Calculated properties

Al<sub>3</sub>Ir [#194], unsupported (11-20) film with a thickness of 1.07 nm, made, 5 atomic layers, 300 K, current along [0001] / PBEsol + non-self-consistent spin-orbit coupling on rescaled r2SCAN geometries (remark: not checked against measurements) / Sharvin conductance per unit width with E<sub>F</sub> shifted by -0.2 eV: 3.47 G₀/nm / Sharvin conductance per unit width with E<sub>F</sub> shifted by -0.1 eV: 3.19 G₀/nm / Sharvin conductance per unit width with E<sub>F</sub> shifted by +0.1 eV: 3.15 G₀/nm / Sharvin conductance per unit width with E<sub>F</sub> shifted by +0.2 eV: 3.47 G₀/nm
F-covered Si(100)-p(2×1) with all dimers doubly occupied (one F per dimer Si), C atom (in C6H15O3Si; bonded to 3 H and C; one of 3 alike) of reacted Si(OEt)4 (split into C6H15FO3Si (with F from the slab, with no bond to the surface) and C2H5O (on Si)), coverage 0.85 per nm² / HSE06 ΔSCF on r2SCAN+rVV10 geometries (remark: its lab check passed, but had no case like this; other products may be lower) / C 1s binding energy (referenced to the vacuum level of the adsorbate-free surface, calibrated to one measured line): 290.27 eV